DFT results

## Cd3Zn2Te4Se in Cm
r2SCAN+D3(BJ)-ATM results
formation energy: -0.6 eV per atom

## Hf2Mn3Fe, (10-10) film, about 12 Å thick (on the ordered crystal's own axes), with Cr for the outermost Mn
DFT-PBEsol results
remark: doubtful
mean distance to the nearest neighbour: 2.455 Å
height between the outermost atoms: 11.08 Å
distance from a replaced site to the nearest atom of the rest of the film: 2.184 Å